Computed values

Q: What does r2SCAN give for tetragonal TaMn2Pt9 [P4/mmm, #123]?
A: The compression modulus is 242 GPa.